Simulation summary

V₂TaHfGe₂ in P4mm, #99 by optPBE-vdW → density of states within about 0.4 eV of the Fermi level 0.502 states/eV per atom
chalcopyrite cadmium silicon diarsenide in I4̄2d, #122, Rh_Si center, substituted fraction x = 1/8 by AM05 (remark: doubtful) → net spin moment of the cell 0.394 μB, largest spin moment on one atom 0.121 μB
LaHCl2 in R3m by PET-OMAD-S+D3(BJ) (machine-learned potential) → lowest optical phonon at the zone centre (negative if imaginary) 120.4 cm⁻¹
KLaTi2O6 in P4/mmm, N substituting for O (site 3 of 3), 16.7% N by LDA → net spin moment of the cell 1 μB, largest spin moment on one atom 0.249 μB